Simulation summary

solid Zn(C11H22N2PS2)2 (C11H22N2PS2 has SMILES CC(C)P([S-])(=NC(=S)N1CCCC1)C(C)C), molecular crystal, space group P21/c, 4 formula units per primitive cell, an ordered model of a disordered crystal / PBE0-D4//rev-vdW-DF2 (remark: the same calculation in rev-vdW-DF2 missed its lab check on differences between like compounds) / energy of sublimation in the static-lattice approximation 183.6 kJ/mol / ΔH<sub>subl</sub> at 298 K (est., static energy less 2RT) 178.6 kJ/mol / change in D4 dispersion energy on sublimation (static, gas minus crystal) 200.9 kJ/mol
solid Sn4(C5H2F6O4)2 (C5H2F6O4 has SMILES [O-]C([O-])(CC([O-])([O-])C(F)(F)F)C(F)(F)F), molecular crystal, space group I41/a, 2 formula units per primitive cell / r²SCAN-D4//rev-vdW-DF2 (remark: the same calculation in rev-vdW-DF2 missed its lab check on differences between like compounds) / energy of sublimation in the static-lattice approximation 131.0 kJ/mol / ΔH<sub>subl</sub> at 298 K (est., static energy less 2RT) 126.0 kJ/mol / change in D4 dispersion energy on sublimation (static, gas minus crystal) 83.0 kJ/mol
solid Zr(C13H14)(OMe)(Me) (C13H14 has SMILES CC(C)(c1ccc[cH-]1)c1ccc[cH-]1), molecular crystal, space group P21/c, 4 formula units per primitive cell / r²SCAN+rVV10//rev-vdW-DF2 (remark: the same calculation in rev-vdW-DF2 missed its lab check on differences between like compounds) / energy of sublimation in the static-lattice approximation 115.6 kJ/mol / ΔH<sub>subl</sub> at 298 K (est., static energy less 2RT) 110.6 kJ/mol
sublimation Rh2(C8H10F3N2)4(s) → Rh2(C8H10F3N2)4(g) (C8H10F3N2 has SMILES CC(C)(C)c1cc(C(F)(F)F)[n-]n1), molecular crystal, space group I41/a, 2 formula units per primitive cell, an ordered model of a disordered crystal / r²SCAN+rVV10//rev-vdW-DF2 (remark: the same calculation in rev-vdW-DF2 missed its lab check on differences between like compounds) / energy of sublimation in the static-lattice approximation 199.2 kJ/mol / ΔH<sub>subl</sub> at 298 K (est., static energy less 2RT) 194.2 kJ/mol
sublimation Mn2(C8H19N2)2(NEt2)2(s) → Mn2(C8H19N2)2(NEt2)2(g) (C8H19N2 has SMILES CC[N-]C(C)(C)CN(C)C), molecular crystal, space group P-1, 2 formula units per primitive cell / r²SCAN+rVV10//rev-vdW-DF2 (remark: the same calculation in rev-vdW-DF2 missed its lab check on differences between like compounds; the crystal's bond lengths may be wrong, to judge by measurements) / energy of sublimation in the static-lattice approximation 166.8 kJ/mol / ΔH<sub>subl</sub> at 298 K (est., static energy less 2RT) 161.8 kJ/mol
solid Ti(C13H21)(Me)3 (C13H21 has SMILES CC(C)(C)c1cc[c-](C(C)(C)C)c1), molecular crystal, space group P21/c, 4 formula units per primitive cell, hypothetical packing copied from the Hf analogue / PBE0-D4//rev-vdW-DF2 (remark: the same calculation in rev-vdW-DF2 missed its lab check on differences between like compounds) / energy of sublimation in the static-lattice approximation 79.1 kJ/mol / ΔH<sub>subl</sub> at 298 K (est., static energy less 2RT) 74.1 kJ/mol / change in D4 dispersion energy on sublimation (static, gas minus crystal) 94.0 kJ/mol
solid Zr(C8H16NO)4 (C8H16NO has SMILES CC(C)N=C([O-])C(C)(C)C), molecular crystal, space group Cc, 2 formula units per primitive cell / rev-vdW-DF2 (remark: this method missed its lab check on differences between like compounds; this functional's sublimation energies depend on the pseudopotentials) / energy of sublimation in the static-lattice approximation 162.5 kJ/mol / sublimation enthalpy ΔH<sub>sub</sub> at 298 K 159.1 kJ/mol / energy required to separate the crystal into isolated molecules frozen at their crystal geometry 168.7 kJ/mol / conformational energy change from the in-crystal to the relaxed gas-phase geometry -6.3 kJ/mol
solid Nb(C5Me5)(C7H7) (C7H7 has SMILES C1=CC=C[CH-]C=C1), molecular crystal, space group Pnma, 4 formula units per primitive cell, hypothetical packing copied from the Ta analogue, an ordered model of a disordered crystal / r²SCAN-D4//rev-vdW-DF2 (remark: the same calculation in rev-vdW-DF2 missed its lab check on differences between like compounds) / energy of sublimation in the static-lattice approximation 99.8 kJ/mol / ΔH<sub>subl</sub> at 298 K (est., static energy less 2RT) 94.8 kJ/mol / change in D4 dispersion energy on sublimation (static, gas minus crystal) 64.7 kJ/mol
solid-state Ga(C<sub>6</sub>H<sub>15</sub>N)Br<sub>3</sub> whose C<sub>6</sub>H<sub>15</sub>N unit is written CCN(CC)CC in SMILES, molecular crystal, space group Pna21, 4 formula units per primitive cell, hypothetical packing copied from the Al analogue, an ordered model of a disordered crystal / PBE0-D4//rev-vdW-DF2 (remark: the same calculation in rev-vdW-DF2 missed its lab check on differences between like compounds) / energy of sublimation in the static-lattice approximation 110.1 kJ/mol / ΔH<sub>subl</sub> at 298 K (est., static energy less 2RT) 105.2 kJ/mol / change in D4 dispersion energy on sublimation (static, gas minus crystal) 95.6 kJ/mol
the sublimation 1/2 Al2(C7H10NO)2(Me)4(s) → AlC9H16NO(g) (C7H10NO has SMILES [O-]N=C1CC2CCC1C2), molecular crystal, space group C2/c, 2 formula units per primitive cell / r²SCAN-D4//rev-vdW-DF2 (remark: the same calculation in rev-vdW-DF2 missed its lab check on differences between like compounds) / energy of sublimation in the static-lattice approximation 172.3 kJ/mol / ΔH<sub>subl</sub> at 298 K (est., static energy less 2RT) 167.3 kJ/mol
sublimation Ga2(tBu)4(C2H4N)2(s) → Ga2(tBu)4(C2H4N)2(g) (C2H4N has SMILES [CH-]=NC), molecular crystal, space group P21/c, 2 formula units per primitive cell / r²SCAN-D4//rev-vdW-DF2 (remark: the same calculation in rev-vdW-DF2 missed its lab check on differences between like compounds) / energy of sublimation in the static-lattice approximation 121.8 kJ/mol / ΔH<sub>subl</sub> at 298 K (est., static energy less 2RT) 116.8 kJ/mol / change in D4 dispersion energy on sublimation (static, gas minus crystal) 83.4 kJ/mol
solid Ir(C12H21Si)(C2H4)2 (C12H21Si has SMILES Cc1c(C)c([Si](C)(C)C)[c-](C)c1C), molecular crystal, space group P-1, 2 formula units per primitive cell, hypothetical packing copied from the Rh analogue / r²SCAN-D4//rev-vdW-DF2 (remark: the same calculation in rev-vdW-DF2 missed its lab check on differences between like compounds) / energy of sublimation in the static-lattice approximation 104.7 kJ/mol / ΔH<sub>subl</sub> at 298 K (est., static energy less 2RT) 99.8 kJ/mol / change in D4 dispersion energy on sublimation (static, gas minus crystal) 72.5 kJ/mol